Simulation summary

According to r²SCAN, SnFe4Sb12 [Im-3, cubic] has an average QTAIM atomic volume of Fe of 13.5 Å³, an average QTAIM atomic volume of Sn of 25.4 Å³ and an average QTAIM atomic volume of Sb of 26.3 Å³. At the r²SCAN level, Pd2Ni2Zr2HfSb4 [Pm, monoclinic] shows an electric field gradient Vzz at Hf of -13.1 ×10²¹ V/m², a hafnium electric field gradient (EFG) asymmetry parameter of 0.88, a Hf quadrupolar coupling constant CQ (absolute value) of 1066 MHz and a highest Hf NQR frequency of 209 MHz. At the r2SCAN+U level, AmMnSbO6 [P-31c, trigonal] shows a hull distance of 18 meV per atom, a density ρ of 7.47 g/cc and a DFT+SOC formation energy of -2.275 eV per atom. According to r²SCAN, Ir2FeCr [P4/mmm, tetragonal] has a 400–700 nm absorption cross section per volume of a sphere in water in the small-particle limit of 7.4 μm²/μm³ and a 700–1350 nm absorption cross section per volume of a sphere in water in the small-particle limit of 2.4 μm²/μm³. According to r2SCAN+U, BiCoO(PO4) [P21/c] has a largest local spin moment inside an integration sphere of 2.61 μ_B and a relative energy of the lowest-lying non-altermagnetic spin structure (lowest altermagnet taken as zero) of -1.7 meV per magnetic atom. According to r²SCAN, beta-Ta2H [C222, orthorhombic] has a formation energy from the elements of -0.19 eV per atom. As measured, Ta2H (phase not stated) has a formation enthalpy of -32.6 kJ/mol (single crystal, 298 K). According to r²SCAN, Co3YLa [Cmcm, orthorhombic] has a DOS at the Fermi level of 0.38 per eV per atom. According to r²SCAN, PaCaLi2F8 [I-4, tetragonal] has an average volume per atom of 12.6 Å³/atom. At the r²SCAN level, Au4Ba7O [C2/m, monoclinic] shows a formation energy from the elements of -0.92 eV per atom. According to r²SCAN, Au6ZrHf [C2/m, monoclinic] has a DOS at EF with SOC of 0.49 per eV per atom. At the r2SCAN shifted to the HSE06 gap + SOC level, TlC3H2Se [P-1, triclinic] shows a long-wavelength refractive index of 2.49, an electronic contribution to the dielectric constant of 6.22, an index of refraction n for 589 nm light of 3.03, a Δn(λ → ∞) of 0.113, a 589 nm birefringence of 0.290 and an energy at which direct absorption first reaches 1 per micrometre of 1.99 eV. At the HSE06 level, rutile NbO2 shows a theoretical VBM–CBM gap of 0.00 eV. Measurements on NbO2 (I41/a) find a band gap of 0.88 eV.